Task: estimate the r²SCAN result for titanium niobium tungsten carbide (TiNbW2C3) (Cm, monoclinic) (1/1 superlattice).
Answer: theoretical energy gap 0.00 eV

Task: estimate the WC result for intermetallic Fe4Ni2AlGa (P-4m2, tetragonal) (1/1 superlattice).
Answer: theoretical energy gap 0.00 eV